DFT results

[r2SCAN+rVV10] glassy Zn2SiO4, reaction Zn-O + H2O → Zn-OH + H-O of one molecule with one Zn-O bond, at one 2.07 Å bond picked as typical, with the attacked Zn bonded to 5 O, and the leaving O to 1 Si and 3 Zn at angles of 96°, 117° and 121° to the bond, before the molecule comes (remark: a learned potential made the glass): Bader charge on the attacked Zn atom = 1.36 e, Bader charge of the leaving oxygen = -1.48 e
[r2SCAN+rVV10] glassy InGaZnO4, reaction Zn-O + HF → Zn-F + H-O of one molecule with one Zn-O bond, at one 2 Å bond picked for a low transition state, with the attacked Zn bonded to 4 O, and the leaving O to 1 Ga, 2 Zn and 1 In at angles of 111°, 120° and 122° to the bond, in the product (remark: a learned potential made the glass; other bonds change too; the molecule falls apart with no barrier): Bader charge on the attacked Zn atom = 1.31 e, Bader charge of the leaving oxygen = -1.32 e, Bader charge of the molecule-derived F = -0.81 e, AIM charge on the hydrogen atom being transferred = 0.67 e